DFT results

Compound & Case & Theory & Shortest bond length from Co to the ligand's phosphoryl O [Å] & Longest bond length from Co to the ligand's phosphoryl O [Å] & Shortest Co–OH2 bond length [Å] & Co–H2O bond length (max) [Å] \\
\hline
[Co(C$_{2}$H$_{6}$O$_{7}$P$_{2}$)(H$_{2}$O)$_{4}$] species in an aqueous medium & octahedral, quartet, ligand bound by 2 phosphoryl O, protonated at alcohol O and phosphoryl O ×2; ligand, in any protonation state: 1-hydroxyethane-1,1-diphosphonate & B3LYP-D4/C-PCM with no outer waters & 2.094 & 2.115 & 2.126 & 2.148 \\